r²SCAN gives Sr$_2$MnPd$_4$Ge$_3$ (P$\bar{4}$m2) an average QTAIM charge of Sr of 1.41 e, an average QTAIM charge of Mn of 0.69 e, an average QTAIM charge of Pd of -0.79 e and an average QTAIM charge of Ge of -0.11 e.
r²SCAN predicts that orthorhombic plumbous fluoride has an average QTAIM charge of Pb of 1.61 e and an average QTAIM charge of F of -0.80 e.
r²SCAN predicts that RbY(SeO$_4$)$_2$ (P$\bar{3}$) has an average QTAIM charge of Rb of 0.91 e, an average QTAIM charge of Y of 2.37 e, an average QTAIM charge of Se of 3.02 e and an average QTAIM charge of O of -1.17 e.
r²SCAN gives ScPtGa$_4$ (Cmcm) an average QTAIM charge of Sc of 1.56 e, an average QTAIM charge of Pt of -1.64 e and an average QTAIM charge of Ga of 0.02 e.